Calculated properties

| formula | case | functional | remark | peak cross-section of the O K-edge absorption (1st of 2 peaks) [Mb] | peak cross-section of the O K-edge absorption (2nd of 2 peaks) [Mb] |
|---|---|---|---|---|---|
| amorphous InGaZnO4 of low density (5.24 g/cm³) | O atom (neighbours Ga at 1.84 Å (which has 4 O), Ga at 1.97 Å (5 O), Zn at 2.03 Å (5 O), In at 2.64 Å (5 O); 2.25 Å from the defect) at an O vacancy (charge +2; the missing O was bonded to 1 In and 2 Ga; nearest metals Ga at 2.0 Å, In at 2.6 Å, Zn at 2.8 Å, Ga at 2.8 Å and Ga at 3.2 Å), 1 eV broadening, energy scale calibrated to ZnO's measured peak | LAK with a full core hole on r²SCAN geometries | not checked against measurements; a learned potential made the glass; includes a lasting rearrangement of the glass | 1.15 | 0.78 |